| Formula | Symmetry | Case | Theory | Remark | Result |
|---|---|---|---|---|---|
| cubic NiSi2 | Fm-3m | one extra Al atom, having taken the site of one Si, which it pushed off | PBEsol + defect scattering theory | not checked against measurements; the real crystal may never be dilute in its defects; less reliable, as a host atom has left its site | specific residual resistivity (dilute limit) 23.8 μΩ cm per at.% |
| N-doped amorphous Ga-Zn-O (one N_O, Ga:Zn = 1:2) | - | at an O site originally bonded to Ga at 1.85 Å, Zn at 2.01 Å, Zn at 2.01 Å, Zn at 2.10 Å | HSE06 (relaxed in HSE06) | a learned potential made the glass; not checked against measurements, and a related check on crystals missed; one site in one model; may include the glass's own relaxation | effective electron correlation energy (U) -0.28 eV |
| interstitial Pt in a-SiN:H with 20 at.% H | - | Fermi level at mid-gap | PBEsol on r²SCAN geometries | not checked against measurements; the glass is a bond-switching model | ground-state charge state 0.00 e |
| HfZrO4 | Pc | substitutional Zn on the Hf site (Zn_Hf), net spin 1 μB at charge -1 and 0 μB at charge -2 | DD-r²SCAN | one charge is never the lowest (negative U); the carrier changes its orbital on the way; such barriers missed their lab check, and real ones can be far lower | classical electron capture barrier at charge -1 from the configuration coordinate diagram 2.35 eV; Marcus-theory energy barrier to electron capture, initial charge -1 2.38 eV |
| regular Ga-O bond near the interface of Al2SiO5 on GaN(0001) | - | 0.1 Å into the amorphous Al2SiO5 from interface 1, the Ga face, (0001), of GaN against Al2SiO5, total charge 0, reaction: Ga-O + H2 → Ga-H + H-O | r²SCAN+rVV10 | one path at one site in one model; the products have a lower arrangement; not checked against measurements | activation energy of the reverse reaction 0.23 eV; reaction energy 0.99 eV |
| beta-Ga2O3 | - | pair made of substitutional N on the O site and substitutional S on the O site (N_O–S_O), charge 0, spin 1/2, on the O site with 3 Ga at a mean 1.91 Å and the O site with 3 Ga at a mean 1.87 Å, about C1 symmetry, nucleus: Ga with 3 O at 1.84 to 1.87 Å and 1 N at 1.89 Å, 1.89 Å from the atom with the most spin | DD-PBE0 on HSE06 geometries | this charge is never the stable one; the isotropic part lacks core polarization | Fermi contact term for ⁶⁹Ga -120 MHz; ⁶⁹Ga anisotropic hyperfine parameter b (A∥ = a + 2b) 2.96 MHz |
| rutile GeO2 (P42/mnm) with F on 3.12% of the O sites (2.2×10²¹ cm⁻³) | - | periodic array of neutral dopants, at the undoped r2SCAN lattice, no spin-orbit coupling | TASK on r²SCAN geometries | the same calculation in HSE06 missed its lab check | E_F − E_V 4.743 eV; absorption-edge blueshift 1.676 eV; m*_e,opt 0.564 m0; bare free-carrier plasmon energy 2.34 eV |
| reaction Ir(hfac)(CO)2* → Ir(CO)2* + hfac* on Ir(111) precovered with 1.2 hfac per nm² | - | 1.61 nm² cell, hfac: hexafluoroacetylacetonate | rev-vdW-DF2 | the barrier may be too high, as the path starts above the reactants' lowest state; DFT didn't follow the whole path | iridium-oxygen distance in the activated complex (bond being broken) 2.14 Å; magnitude of the TS imaginary frequency with the slab atoms held fixed 43 1/cm; q_Bader(ads) at the TS -0.62 e; zero-point energy correction to the forward activation energy -0.06 eV |
| (101)-oriented alpha-cristobalite SiO2 with 4.9 Q3 Si-OH surface sites per nm² | - | band of the antisymmetric C-H stretch of CH3 bonded to Si (6 modes per cell) at the reacting site before the step O-SiMe3* + ZnEt2 → O-ZnEt* + SiMe3Et (earlier: SiMe3(NMe2) binds at O-H and loses NMe2 as HNMe2), 1.6 nm² cell | r²SCAN+rVV10 | - | average bond length for the stretching mode 1.095 Å; k_∥ (Cartesian, interatomic, along the bond) 30.0 eV/Å² |
| bare MgO(100) | - | ordered monolayer of the sulfonic acid C8H18O3S (R-SO3H → RSO3* + H*, R = octyl, H* on a surface anion), 3.25 molecules per nm², 2 per cell | rev-vdW-DF2 | this kind of calculation missed its lab check; such tilts were far too large | average cant angle of the tails, measured from the surface normal 52 ° |
| anatase TiO2 | I41/amd | Cr on Ti's site, net spin 1 μB at charge +3 and 2 μB at charge +2 | DD-r²SCAN + one-dimensional multiphonon theory with HSE06 coupling | the same atoms are lower as another defect; the spin is unsure; the carrier changes its orbital on the way; the host also self-traps holes; from an extrapolated curve; such values missed their lab check badly, and real capture can be far faster | direct MPE hole capture cross section at 300 K (initial charge +2) 1.5e-17 cm² |
| amorphous Ta2O5 | - | one Kr atom, at one cell's bottleneck, in a ring of 8 Ta and 8 O atoms, centred 1.63 Å from the nearest atom of the undisturbed glass, closest contact Kr to O 2.58 Å | transition-state theory on r²SCAN+rVV10 | not checked against measurements; a learned potential made the glass; bonds of the glass change; uncertain by an order of magnitude or more; a real film may be far more permeable | decimal logarithm of the permeability P (mol m⁻¹ s⁻¹ Pa⁻¹) of that simulation cell in the dilute-gas limit at 25 °C -77.4; decimal logarithm of the permeability P (mol m⁻¹ s⁻¹ Pa⁻¹) of that simulation cell in the dilute-gas limit at 200 °C -54.2; decimal logarithm of the permeability P (mol m⁻¹ s⁻¹ Pa⁻¹) of that simulation cell in the dilute-gas limit at 400 °C -42.4 |